Task: estimate the PBEsol result for RhCuAl6 (space group Cmmm).
Answer: incompressibility 108 GPa

Task: estimate the HSE06 result for ordered In0.25Ga0.5Al0.25As (space group Pmm2) (ε_biax = -0.8% in the (001) plane).
Answer: computed smallest direct gap 1.293 eV, energy relative to the unstrained structure 1.088 meV/atom and average in-plane stress (tensile positive) -0.906 GPa

Q: What does vdW-DF-cx give for Zr4Ti4Si3Ge (space group I4mm)?
A: The near-Fermi-level density of states (DOS, window half-width ≈ 0.4 eV) is 0.848 states/eV per atom.

Task: estimate the DD-RSH-CAM result for YScIn2N4 (space group Pmm2) (ε = -3% along [001], all other strain components zero).
Answer: computed band gap Eg 2.68 eV

Task: estimate the LDA result for HfMn2S6 (space group P-3m1).
Answer: largest local magnetic moment (spin contribution) 2.873 μ_B

Task: estimate the PBEsol result for ordered Ba0.5Ca0.5IrGe3 (space group Amm2) (at p = 3 GPa) (remark: without LO-TO splitting).
Answer: highest Γ-point phonon frequency 266 cm-1

Q: What does HSE06 give for WAlO4 (space group Cmmm) (-3% uniaxial strain along [001])?
A: The lowest q = 0 optical phonon frequency ν_opt (minus sign if imaginary) is 161.7 cm-1.

Task: estimate the r2SCAN result for NbW2Mo (space group F-43m).
Answer: lattice parameter a 6.382 Å, volumetric mass density 14.22 g/cm³ and ⟨dNN⟩ 2.764 Å

Q: What does r²SCAN+D3(BJ) give for 1T-palladium disulfide (fixed PdSe2 cell)?
A: The near-Fermi-level density of states (DOS, window half-width ≈ 0.2 eV) is 0.278 states/eV per atom and the mean Fermi speed is 3.182 10⁵ m/s.

Task: estimate the MACE-MPA-0 (machine-learned potential) result for In4NAs3 (space group P3m1) (at p = 6 GPa).
Answer: cell volume per atom 23.8 Å³/atom

Task: estimate the r2SCAN result for WPt3In2 (space group P4/mmm) (fixed WNi3In2 cell) (remark: without LO-TO splitting).
Answer: highest Γ-point phonon frequency 237 cm-1

Q: What does PBEsol+D3+SOC give for Be2SSe (space group P-4m2) (at 1.5 GPa)?
A: The computed smallest direct gap is 2.440 eV.